formula	space group	case	theory	remark	CBM effective mass [m₀]
Al2B4N3P3	C222	-	TM	-	0.22
magnesium cadmium zinc selenide MgCdZn2Se4	R3m	-	PBEsol	-	0.10
MgBeGe2As4	I-4	-	SOGGA11	-	0.19
sodium platinum sulfide NaPt2S3	R-3m	-	LDA	-	0.37
BeCu2Br4	I-42m	-	SCAN+rVV10	-	0.28
potassium niobium oxide K3NbO4	I4/mmm	-	r2SCAN	doubtful	0.50
Al5As3Se3	Pmm2	-	PBEsol	-	0.30
Cs3KH3Br	Pmmm	-	r2SCAN	-	0.66
HfGe4SiN8	R3m	-	PBEsol	-	0.31
FrAu2CuS2	C2/m	-	PBEsol	-	0.32
KTaF6	Fm-3m	-	PBEsol	doubtful	7.39
cesium sodium tantalum oxide Cs2NaTa3O9	P-3m1	-	r2SCAN	-	0.43
lithium magnesium aluminum oxide LiMg2AlO4	I-42m	-	PBEsol	-	0.39
lithium tin sulfide Li2SnS3	Imm2	-	EV93	doubtful	0.46
yttrium silver fluoride YAgF4	P4/mmm	-	r2SCAN	-	0.57
magnesite (MgCO3)	-	under biaxial strain of -1.5% in the (0001) plane	WC	-	1.20
cadmium zinc indium oxide CdZnIn4O8	R3m	-	PBEsol	-	0.15
Ga5BN6	P3m1	-	r2SCAN	-	0.22
potassium sodium silver oxide K4Na3AgO4	I-42m	-	PBEsol	-	0.33
scandium aluminum tungsten oxide ScAlWO6	P312	-	PBEsol	-	1.15
copper silver bromide Cu3AgBr4	P-43m	-	MS0	-	0.19
CsRbAu2Cl2F4	Cm	-	rev-vdW-DF2	doubtful	4.85
In4AlSb5	I-4m2	-	LAK	-	0.04
strontium gallium aluminum sulfide SrGaAlS4	P4/nbm	-	r2SCAN	-	0.40